First-principles data

compound, symmetry, method, remark, heat of formation [eV atom⁻¹]
ZnAl2S2TeSe, P1, DFT (r2SCAN), -, -0.97
Cd2SnS2Te, P-3m1, TPSS, doubtful: it includes the strain energy of another functional's geometry, -0.41
BiLu2Sb, R-3m, DFT-PBEsol, -, -0.89
Co5Mo2Rh, Amm2, hybrid DFT (HSE06), doubtful: it includes the strain energy of another functional's geometry, 0.20